Relaxed structures from a DFT study of a Ga vacancy near the interface of SiO2 on GaN(1-100)

They can include metastable forms and reference structures, such as a clean host or a free molecule. Learned potentials proposed many of the starting structures, and made any amorphous part.

A periodic cell (Ga159H8N160O140Si70, charge -2, net moment 1 μB), relaxed in HSE06:
537
Lattice="12.7344 10.3688 0 -12.7344 10.3688 0 -0.7418 0.9081 25.2844" pbc="T T T"
N -1.837 4.697 0.423
N -1.858 15.089 0.401
Ga -1.826 2.722 0.606
N 4.57 4.833 0.634
Ga 1.397 8.035 0.615
N -1.894 9.875 0.641
N 10.845 9.901 0.646
N -11.268 10.047 0.601
N 1.474 10.018 0.606
Ga -1.898 13.126 0.565
N 4.583 15.205 0.636
Ga 1.394 18.421 0.605
Ga 1.401 2.787 0.7
N -5.016 4.607 0.702
N 1.393 4.739 0.682
Ga -1.806 7.927 0.664
Ga -4.993 8.015 0.711
Ga 7.737 8.014 0.709
Ga 1.461 13.197 0.691
N -5.026 14.981 0.699
N 1.409 15.133 0.662
Ga -1.803 18.31 0.651
Ga -8.182 8.054 0.814
Ga 4.547 8.054 0.817
N -8.113 10.011 0.833
N 4.624 10.008 0.834
Ga -8.145 13.244 0.811
Ga 4.602 13.244 0.822
N -5.041 9.983 0.909
N 7.696 9.986 0.91
Ga 7.737 13.06 0.947
Ga -5.011 13.065 0.956
N -0.226 12.469 1.268
Ga -0.215 0.218 1.514
Ga -0.25 5.42 1.485
Ga -0.217 10.56 1.523
Ga -0.242 15.796 1.507
N -0.181 17.787 1.548
N -0.224 2.176 1.58
Ga -3.395 5.355 1.556
Ga 2.967 5.47 1.607
N -3.391 7.297 1.634
N -0.185 7.369 1.593
Ga -3.391 15.734 1.562
Ga 2.967 15.849 1.613
N -3.394 17.687 1.627
Ga -6.563 5.423 1.664
Ga 6.169 5.422 1.661
N -6.572 7.366 1.692
N 2.919 7.406 1.678
N 6.154 7.365 1.692
Ga -9.747 10.646 1.7
Ga -3.386 10.582 1.736
Ga 9.345 10.576 1.731
Ga 2.985 10.65 1.711
N -3.342 12.524 1.72
N 9.408 12.523 1.73
N -9.756 12.598 1.689
N 2.999 12.598 1.691
N 2.924 17.796 1.671
Ga -6.587 10.633 1.847
Ga 6.145 10.632 1.848
N -6.634 12.573 1.836
N 6.127 12.571 1.837
N -0.23 15.34 3.317
Ga -0.224 2.808 3.422
N -3.381 4.763 3.424
N -0.23 4.771 3.356
N 2.968 4.799 3.442
Ga -0.203 8.013 3.436
N -0.208 9.96 3.376
N -3.4 15.142 3.415
N 2.987 15.178 3.434
Ga -0.202 18.303 3.425
N -0.207 20.315 3.38
Ga -3.355 2.81 3.528
Ga 2.961 2.843 3.511
Ga -6.571 7.996 3.533
Ga -3.378 7.969 3.473
Ga 2.936 8.023 3.508
Ga 6.153 7.994 3.533
Ga 9.353 7.96 3.477
N -3.385 9.905 3.519
N 9.347 9.926 3.528
N -9.764 9.979 3.502
N 2.97 9.958 3.497
Ga -3.314 13.182 3.538
Ga 2.934 13.212 3.533
N -6.591 15.168 3.496
N 6.164 15.168 3.498
Ga 2.939 18.382 3.511
N -6.582 9.944 3.616
N 6.146 9.942 3.617
Ga -6.594 13.217 3.614
Ga 6.162 13.218 3.614
Ga 1.35 5.42 4.344
Ga -1.75 15.737 4.317
Ga 1.311 15.742 4.307
N -1.768 2.164 4.415
N 1.353 2.189 4.383
Ga -4.962 5.416 4.395
Ga -1.786 5.411 4.351
Ga 4.546 5.436 4.405
N -8.186 7.383 4.428
N -4.966 7.356 4.426
N -1.775 7.352 4.394
N 1.353 7.363 4.418
N 4.534 7.377 4.43
N 7.754 7.36 4.424
Ga -11.386 10.593 4.371
Ga -4.946 10.609 4.449
Ga -1.77 10.643 4.387
Ga 10.968 10.566 4.381
Ga 1.348 10.675 4.373
N -4.995 12.559 4.44
Ga -4.958 15.777 4.388
Ga 4.541 15.8 4.401
N -1.798 17.744 4.402
N 1.376 17.751 4.424
Ga -8.191 10.609 4.46
Ga 4.525 10.626 4.456
Ga 7.767 10.589 4.456
N -1.917 12.482 4.502
N 1.497 12.518 4.46
N 7.79 12.549 4.452
N -8.21 12.564 4.462
N 4.58 12.571 4.457
Ga -1.793 2.815 6.236
Ga 1.363 2.821 6.218
N -4.971 4.776 6.237
N -1.797 4.771 6.204
N 1.364 4.777 6.197
N 4.557 4.787 6.244
Ga -1.775 8.003 6.234
N -1.778 9.933 6.236
N 1.363 9.948 6.223
N -11.365 9.969 6.221
N 10.949 9.958 6.232
Ga -1.784 13.181 6.2
Ga 1.351 13.188 6.175
N -4.975 15.148 6.235
N -1.799 15.152 6.205
N 1.365 15.159 6.196
N 4.561 15.159 6.243
Ga -1.782 18.362 6.227
Ga 1.372 18.371 6.242
Ga -8.188 8.008 6.265
Ga -4.97 8.01 6.256
Ga 1.367 8.015 6.25
Ga 4.54 8.017 6.266
Ga 7.757 7.999 6.257
N -8.185 9.962 6.279
N -4.968 9.959 6.276
N 4.539 9.964 6.276
N 7.756 9.955 6.281
Ga -8.178 13.202 6.275
Ga -4.951 13.186 6.261
Ga 4.538 13.197 6.268
Ga 7.764 13.191 6.272
Ga -0.216 5.414 7.146
Ga 2.951 5.425 7.136
Ga -3.354 10.617 7.145
Ga -0.206 10.606 7.146
Ga 2.931 10.621 7.15
Ga -6.566 15.788 7.146
Ga -3.367 15.776 7.142
Ga -0.216 15.78 7.129
Ga 2.94 15.787 7.126
Ga 6.162 15.789 7.146
N -0.214 2.183 7.16
Ga -3.377 5.413 7.151
N -6.581 7.373 7.168
N -3.368 7.36 7.159
N -0.198 7.358 7.209
N 2.951 7.373 7.205
N 6.143 7.372 7.169
Ga -9.785 10.6 7.159
Ga -6.574 10.605 7.155
Ga 6.142 10.604 7.156
Ga 9.362 10.595 7.155
N -9.784 12.557 7.15
N -6.572 12.561 7.168
N -3.392 12.562 7.223
N -0.214 12.553 7.171
N 2.962 12.566 7.182
N 6.165 12.56 7.17
N 9.358 12.553 7.187
N -3.374 17.736 7.163
N -0.199 17.744 7.207
N 2.957 17.748 7.207
Ga -0.206 20.962 7.155
Ga -0.223 2.827 8.978
N -3.38 4.777 9
N -0.22 4.783 8.996
N 2.953 4.788 8.975
Ga -6.588 8.013 8.999
Ga -3.362 8.016 8.979
Ga -0.181 8.015 9.048
Ga 2.954 8.025 9.05
Ga 6.14 8.012 9
N -9.777 9.965 8.994
N -6.586 9.963 8.984
N -3.38 9.967 8.991
N -0.205 9.959 8.996
N 2.955 9.966 8.992
N 6.142 9.962 8.985
N 9.351 9.966 8.993
Ga -9.774 13.199 8.965
Ga -6.565 13.204 8.988
Ga -3.393 13.201 9.026
Ga -0.223 13.2 8.969
Ga 2.961 13.204 8.972
Ga 6.162 13.204 8.988
Ga 9.343 13.196 9.017
N -6.566 15.159 8.995
N -3.383 15.155 9.005
N -0.22 15.161 8.995
N 2.956 15.165 8.978
N 6.172 15.159 8.995
Ga -3.366 18.376 8.982
Ga -0.181 18.376 9.046
N -0.205 20.328 8.995
Ga 2.957 18.386 9.05
N -1.8 2.195 9.941
N 1.369 2.172 9.863
Ga -4.965 5.403 9.929
Ga -1.805 5.409 9.945
Ga 4.558 5.437 9.87
Ga 1.37 5.451 9.903
N -4.967 7.356 9.86
N 7.761 7.357 9.863
Ga -11.355 10.575 9.93
Ga -8.181 10.59 9.9
Ga -4.992 10.624 9.866
Ga -1.787 10.61 9.9
Ga 1.377 10.582 9.927
Ga 4.546 10.593 9.899
Ga 7.735 10.62 9.867
Ga 10.945 10.602 9.903
N 1.369 12.546 9.872
N -8.169 12.551 9.868
N 4.572 12.553 9.88
Ga -4.965 15.772 9.93
Ga -1.803 15.776 9.942
Ga 1.369 15.818 9.9
Ga 4.557 15.806 9.869
N -8.181 7.389 9.981
N -1.781 7.361 9.951
N 4.547 7.387 9.981
N -5.001 12.579 9.967
N -1.8 12.568 9.951
N 7.741 12.577 9.953
N -1.782 17.734 9.952
N 1.4 7.394 10.081
N 1.401 17.766 10.081
Ga 1.376 2.869 11.632
Ga -4.96 8.034 11.638
Ga 7.771 8.034 11.64
Ga 1.375 13.239 11.636
N 1.361 4.831 11.718
N 4.561 4.801 11.678
N -8.201 9.958 11.726
N -5.013 9.978 11.671
N -1.786 9.953 11.724
N 4.532 9.958 11.726
N 7.72 9.979 11.671
N 10.948 9.952 11.724
Ga -8.18 13.213 11.661
Ga 4.555 13.215 11.666
N 1.362 15.204 11.719
N 4.564 15.172 11.679
Ga -1.794 2.846 11.77
N -4.946 4.775 11.797
N -1.829 4.794 11.804
Ga -8.156 8.023 11.836
Ga -1.778 8.006 11.764
Ga 4.575 8.024 11.837
N -11.349 9.931 11.759
N 1.385 9.931 11.759
Ga -5.021 13.201 11.814
Ga -1.793 13.216 11.774
Ga 7.714 13.2 11.807
N -4.948 15.145 11.802
N -1.828 15.166 11.806
Ga -1.778 18.373 11.765
Ga 1.408 8.013 12.002
Ga 1.409 18.378 12.001
N -9.785 12.596 12.517
N 2.951 12.598 12.523
N -0.164 2.146 12.611
Ga 2.984 5.409 12.65
N -6.482 7.333 12.607
N 6.249 7.333 12.609
N -3.413 7.421 12.646
Ga -3.408 10.582 12.584
Ga 9.324 10.581 12.583
N -3.397 12.515 12.644
N -0.163 12.516 12.62
N 9.338 12.514 12.637
Ga -6.589 15.744 12.647
Ga 6.148 15.744 12.645
Ga 2.985 15.777 12.648
N -3.415 17.793 12.646
Ga -0.214 5.367 12.743
Ga -6.599 10.544 12.658
Ga -0.202 10.546 12.685
Ga 6.132 10.545 12.658
Ga -9.773 10.613 12.71
Ga 2.96 10.615 12.711
N -6.646 12.507 12.729
N 6.094 12.509 12.727
Ga -0.214 15.737 12.744
Ga -0.202 20.912 12.685
Ga -3.392 5.44 12.806
Ga -3.391 15.811 12.803
N -0.243 7.322 12.905
N -0.243 17.693 12.905
N 3.105 7.367 13.104
N 3.105 17.736 13.101
H -3.367 12.782 13.628
H 9.367 12.784 13.619
Si 0.038 2.761 14.236
O -0.189 4.34 14.247
O 2.88 4.445 14.152
Si -6.359 7.966 14.247
Si 6.375 7.968 14.248
Si -3.516 8.182 14.246
O -6.637 9.535 14.183
O 6.098 9.537 14.184
O -3.571 9.774 14.183
O 9.162 9.776 14.183
H -9.85 10.288 14.194
H 2.886 10.287 14.195
Si 0.043 13.135 14.242
Si -9.844 13.23 14.155
Si 2.897 13.232 14.159
O -6.755 14.776 14.179
O 2.89 14.816 14.153
O 5.99 14.777 14.178
Si -3.517 18.552 14.246
O -0.231 9.615 14.264
Si -6.986 13.207 14.326
Si 5.756 13.209 14.325
O -0.181 14.714 14.251
O -0.228 19.985 14.264
Si -0.587 8.078 14.504
Si -0.587 18.448 14.503
O -3.28 5.046 14.592
O -3.268 15.427 14.59
O 1.505 2.302 14.779
O -8.469 12.723 14.819
O 1.511 12.676 14.787
O 4.274 12.726 14.82
O -7.52 7.081 14.942
O 5.215 7.083 14.946
Si 3.638 7.483 14.875
O -4.903 7.605 14.886
O 7.831 7.607 14.886
O -2.13 7.758 14.934
Si 3.638 17.849 14.87
O -2.13 18.131 14.934
O -1.082 1.932 15.053
O -1.078 12.312 15.064
O -6.08 12.533 15.448
O 6.666 12.537 15.443
O -9.045 8.913 15.673
O 3.69 8.914 15.681
O 2.855 6.452 15.838
O 0.158 7.392 15.755
O 2.851 16.821 15.832
O 0.158 17.762 15.754
Si -3.378 4.724 16.16
Si -3.377 15.104 16.157
O -4.838 4.156 16.521
O -4.838 14.526 16.496
Si -1.372 2.304 16.59
O -2.357 3.549 16.59
Si -1.366 12.694 16.599
O -2.352 13.938 16.6
Si -5.472 13.1 16.824
Si 7.259 13.095 16.829
O -4.491 11.885 17.153
O 8.236 11.876 17.159
O 0.024 2.723 17.269
O -3.117 5.88 17.257
Si -8.835 9.16 17.275
Si 3.899 9.164 17.283
O 0.03 13.116 17.275
O -3.139 16.263 17.256
Si 0.098 7.593 17.371
O -1.961 11.433 17.408
O 10.765 11.413 17.398
Si 0.095 17.96 17.37
Si 2.787 6.42 17.466
Si 2.786 16.787 17.46
O 0.405 9.166 17.581
O -9.938 10.289 17.639
O 2.798 10.295 17.648
O 0.398 19.534 17.584
O 1.247 6.591 17.922
O 1.247 16.962 17.92
O -9.098 7.705 17.952
O 3.63 7.71 17.96
O -7.448 9.63 17.992
O 5.284 9.628 18.007
O 3.419 5.104 18.149
O 6.282 13.349 18.072
O -6.436 13.369 18.074
O 3.411 15.466 18.141
O -1.247 7.295 18.189
Si -3.372 11.475 18.197
Si 9.36 11.473 18.199
O -1.251 17.657 18.184
Si -11.287 9.984 18.48
Si 1.445 9.992 18.482
Si -2.613 6.554 18.628
Si -2.622 16.928 18.627
Si 0.441 2.504 18.81
O -3.703 10.047 18.79
O 9.022 10.058 18.813
Si 0.435 12.882 18.817
O 1.659 3.46 19.102
O -3.789 7.537 19.129
O -11.909 11.334 19.061
O 0.816 11.341 19.055
O 1.653 13.833 19.131
O -3.789 17.916 19.136
Si 3.106 4.043 19.341
O -3.314 12.623 19.334
O 9.434 12.638 19.32
Si 3.102 14.42 19.348
O -8.572 13.206 19.398
O 4.158 13.215 19.416
Si -6.989 12.954 19.522
Si 5.74 12.95 19.529
Si -7.1 9.869 19.584
Si 5.626 9.863 19.602
O 1.847 9.015 19.677
O 1.858 19.368 19.666
O -0.763 2.942 19.77
Si -4.175 8.926 19.831
Si 8.556 8.93 19.848
O -6.68 11.408 19.807
O 6.035 11.405 19.829
O -0.777 13.314 19.768
O -2.299 5.628 19.941
O -2.311 15.995 19.936
O -5.79 9.006 20.031
O 6.941 9.006 20.049
Si -2.125 2.409 20.428
Si -2.134 12.779 20.436
O -8.418 9.605 20.506
O 4.311 9.584 20.523
O -6.336 13.792 20.747
O 6.411 13.793 20.741
O 3.107 4.708 20.8
Si -9.803 8.807 20.839
Si 2.919 8.792 20.844
O 3.107 15.105 20.797
O 3.332 7.256 20.921
O 10.891 11.291 20.945
O 3.361 17.647 20.944
O -1.838 11.296 20.962
O -4.562 5.336 21.16
O 5.47 5.813 21.227
O -3.306 9.12 21.197
O 9.426 9.12 21.214
O -4.576 15.706 21.151
O 5.484 16.182 21.224
Si -2.962 5.096 21.333
Si -2.975 15.471 21.329
O -2.628 3.516 21.479
Si 3.875 5.899 21.538
O -2.638 13.891 21.48
Si 3.89 16.279 21.542
Si -6.043 15.161 21.553
Si 6.702 15.16 21.552
O -0.676 9.005 21.779
Si -2.021 9.927 21.797
O -0.67 19.384 21.773
Si -2.019 20.3 21.799
O -10.671 9.2 22.126
O 2.055 9.164 22.142
O -2.379 5.77 22.715
O -2.398 16.154 22.706
Si 0.58 9.302 22.802
Si 0.588 19.691 22.789
O 3.47 5.802 23.109
O -12.418 10.904 23.114
O 0.317 10.884 23.131
O 3.49 16.167 23.113
O -6.03 15.045 23.169
O 6.712 15.045 23.169
O -2.223 10.43 23.306
O 10.527 10.457 23.303
O -4.543 11.03 23.828
O 8.21 11.041 23.832
O -4.457 6.592 23.946
O -7.315 11.073 23.894
O 5.43 11.076 23.894
O -10.108 11.267 23.854
O 2.638 11.255 23.851
O -4.481 16.979 23.929
Si -2.853 6.459 24.119
O -7.097 6.807 24.124
O 5.619 6.806 24.121
Si -2.875 16.851 24.109
O 0.57 18.825 24.14
O 0.551 8.431 24.153
Si -5.828 5.848 24.263
Si -3.012 11.396 24.295
Si 9.738 11.415 24.297
Si -11.638 11.672 24.273
Si 1.108 11.656 24.282
O -2.705 12.965 24.343
Si -5.84 16.222 24.261
O -2.656 2.61 24.366
O 0.79 2.865 24.37
Si 4.033 6.618 24.379
O -2.296 7.919 24.378
O 0.83 13.223 24.371
Si 4.048 16.988 24.383
O -2.329 18.318 24.35
O -9.237 8.101 24.523
O 3.478 8.098 24.529
H -5.691 8.716 24.482
H 7.014 8.729 24.477
Si -8.708 11.672 24.514
Si 4.034 11.669 24.517
O -8.67 13.265 24.549
Si -5.884 11.536 24.558
Si 6.86 11.536 24.557
O 4.084 13.261 24.559
O -5.803 13.107 24.672
O 6.961 13.107 24.666
H 0.683 5.983 25.002
H 0.701 16.378 24.984
